Calculated properties

[DFT-r2SCAN] H|Si4Ge1Si1|F with 6×10¹² holes per cm²: Stark shift of E_g = -205 meV
[VASP (PBEsol), unrelaxed] 2-nm TiN containing (Al, O) co-doped Σ5(210) grain boundaries: log₁₀ of the time to failure in hours = -0.11, Cu solution energy = 0.466 eV, activation energy for copper migration = 0.980 eV, grain boundary energy = 1.31 J/m^2
[r²SCAN+rVV10] yttrium chloride YCl in #166: mean atomic volume = 27.6 Å3/atom
[DFT-r2SCAN] NiAsP in Pbca: crystal density = 6.16 g/cm3, decomposition energy ΔE_d (compound minus competing phases) = 11 meV per atom, cohesive energy (E_coh) = 3.98 eV/atom, density of states at the Fermi level = 0.12 per eV per atom
[our DFT code (PBEsol)] Si: silicon with 2 B and 1 N added, and 2 Si removed, in charge state −1, structure 396daa: E_rel (start = 0) = -0.37 eV
[DFT-r2SCAN] Co4Zn intermetallic in #156: magnetic moment = 0.00 μ_B/atom
[r²SCAN+U] MoNa3O4Cl in #129: crystal density = 2.98 g/cm3, decomposition energy ΔE_d (compound minus competing phases) = 2 meV per atom
[DFT-PBEsol] CuLaAsP in #129: magnetic moment = 0.00 μ_B/atom
[r²SCAN+rVV10] Ba3ZrTi2O9 in Cm: crystal density = 6.18 g/cm3, decomposition energy ΔE_d (compound minus competing phases) = 3 meV per atom, cohesive energy (E_coh) = 6.75 eV/atom
[r²SCAN+rVV10] defect chalcopyrite In2ZnSe4: magnetic moment = 0.00 μ_B/atom
[r²SCAN+rVV10] barium thorium phosphide Ba2ThP2 in #164: ΔE_f = -1.27 eV/atom
[vdW-DF3-opt2] TlAsO3 in #148: crystal density = 6.68 g/cm3, decomposition energy ΔE_d (compound minus competing phases) = -30 meV per atom